According to CCSD(T)//PBE0-D3(BJ), the gas-phase reaction SiH3OCH(CH2N(CH3)2)(CH3) → SiHOCH(CH2N(CH3)2)(CH3) + H2 (remark: the same calculation in ωB97M-V missed its lab check on main-group barriers) has a single-step activation enthalpy at 298 K of 258.3 kJ/mol.
At the r2SCAN ΔSCF on r2SCAN+rVV10 geometries level, a C atom (in CH3; bonded to 3 H, and to Si of the surface) of reacted AlMe3 (split into C2H6AlF (with F from the slab, with no bond to the surface) and CH3 (on Si)) on β-Si3N4(0001) with 6.0 F and 6.0 NH per nm² (coverage 0.67 per nm²) (remark: not checked against measurements; other products may be lower) shows a C 1s binding energy shift relative to C bonded to 3 H and Al in gas-phase trimethylaluminum of 0.36 eV, an initial-state component of the C 1s chemical shift with respect to C with one Al and 3 H neighbours in trimethylaluminium vapour of 1.68 eV and a final-state (screening) part of the C 1s shift (relative to C bonded to 3 H and Al in gaseous AlMe3) of -1.32 eV.
At the RPBE//r2SCAN+rVV10 level, the reaction F(g) → F(surface) on F adsorbed on clean Al(110), coverage 2.2 nm⁻² (0.90 nm² cell) (remark: r2SCAN+rVV10 missed its lab check) shows a cumulative average reaction energy up to this coverage, starting from zero of -5.11 eV.
At the harmonic transition-state theory on optB88-vdW//rev-vdW-DF2 level, *HCOOH + *O → *HCOO + *OH on Ru(10-15) (remark: the same calculation in rev-vdW-DF2 missed its lab check on barriers; the barrier may be too low, as DFT didn't follow the whole path) shows a log10 k_fwd (s⁻¹ per site, unit coverages) at 200 °C of 10.0, a log10 k_fwd (s⁻¹ per site, unit coverages) at 300 °C of 10.5, a log10 k_fwd (s⁻¹ per site, unit coverages) at 400 °C of 10.9 and a lg(k_rev/s⁻¹) at 300 °C, site-normalised, unit coverages of 1.9.